{"formula": "LaNiBN", "sg": "P4/nmm", "case": "(001) surface, 7.4 Å film", "xc": "r²SCAN", "E_surf [J m⁻²]": 1.0}
{"formula": "IrPtGeSi", "sg": "Pmc21", "case": "(010) surface, 12.2 Å film", "xc": "GGA-PBE", "remark": "doubtful: it includes the strain energy of another functional's geometry", "E_surf [J m⁻²]": 1.9}
{"formula": "InPb(010)", "sg": "C2/m", "case": "6.9 Å thick film", "xc": "SevenNet-0 (machine-learned potential)", "E_surf [J m⁻²]": 0.2}
{"formula": "MoGeO4(010)", "sg": "Cmmm", "case": "10.1 Å thick film", "xc": "GGA-PBE", "remark": "not the ground state", "E_surf [J m⁻²]": 0.8}